First-principles data

At the r2SCAN's harmonic phonons level, defect chalcopyrite ZnGa2Te4 (I-4) shows a zero-point shift of the gap at a fixed lattice, with r2SCAN's phonons of -48 meV and a shift of the gap at 300 K at a fixed lattice, with r2SCAN's phonons of -153 meV.